| crystal | space group | case | method | remark | result |
|---|---|---|---|---|---|
| Ba2BiTaO6 | R-3 | Ni substituting for Bi, 1 in 4 | DD-r2SCANH | - | total spin magnetic moment of the cell 3 μ_B; maximum atom-resolved spin moment 1.839 μ_B |
| Cs4HClBr2 | P2/m | Te_Cl, sublattice concentration 1/4 | WC | - | total spin magnetic moment of the cell 1 μ_B; maximum atom-resolved spin moment 0.642 μ_B |
| Ba2PdAu3Ga4 | P-4m2 | - | r2SCAN | - | D(E) averaged from about 0.4 eV below to about 0.4 eV above EF 0.488 states/eV per atom |
| ordered Zn2Si0.5Ge0.5O4 | I-4 | - | rigid-ion Morse (force field) | - | isotropic shear modulus μ (Hill approximation) 41.30 GPa; Young's modulus (Voigt–Reuss–Hill average) 112.6 GPa; highest Γ-point phonon frequency of the simulation cell 896.9 cm^-1; energy of mixing ΔE_mix (reference states: Zn2SiO4 and Zn2GeO4, both in space group I-42d) 4.748 meV per atom; νH 0.363; isotropic aggregate VP 6.217 km/s |
| Ba2PtPdGa6 | R-3m | (11-20) surface, 6.5 Å film | r2SCAN | - | work function φ 3.64 eV |
| (10-10) Mn2AlO6 surface | P-31m | 8.1-Å-thick slab | HSE06 | doubtful | electron affinity (EA) 5.94 eV |
| (110) Pt2Ni3 surface | I4/mmm | 7.6-Å-thick slab | HSE06 | doubtful: the cells may be in different spin or electronic states, so their differences needn't come from the stated change | net magnetization 0.75 μ_B/atom |
| (001) TiAl surface | I41/amd | 13.1-Å-thick slab | PBEsol | - | specific surface energy 1.83 J/m^2 |
| MgSc5Ir4 | P4/mmm | (101) surface, 12.3 Å film | r2SCAN+SOC | - | D(E) averaged from about 0.2 eV below to about 0.2 eV above EF 0.504 states/eV per atom |
| Ta3Cu | Pm-3n | Nb_Ta, sublattice concentration 1/24 | r2SCAN | - | D(E) averaged from about 0.4 eV below to about 0.4 eV above EF 1.098 states/eV per atom |
| Ca2Rh3Zn | R-3m | neutral Zn_Rh, 24-atom supercell | r2SCAN | - | mean outward displacement of first-shell atoms from the defect site 0.015 Å; largest host-atom relaxation distance 0.082 Å |
| (010) MoInO4 surface | Cmmm | 10.2-Å-thick slab | r2SCAN | - | net magnetization 0.17 μ_B/atom |
| (110) Pt2Ni3Al5 surface | P4/mmm | 6.3-Å-thick slab | r2SCAN | - | D(E) averaged from about 0.2 eV below to about 0.2 eV above EF 0.449 states/eV per atom |
| ordered Mg0.25Cd0.5Hg0.25S | I-42m | Cu_Mg, sublattice concentration 1/4 | PBEsol | - | calculated E_LUMO − E_HOMO 0.000 eV |
| (10-10) Nb2CoNi3 surface | P63/mmc | 4.1-Å-thick slab | HISS | - | net magnetization 0.57 μ_B/atom |
| Ba3Mn3Zn3Se8S | C2/m | near configuration | MACE-MPA-0 (machine-learned potential) | not the ground state | binding energy Eb of the defect pair (negative for attraction) 0.011 eV |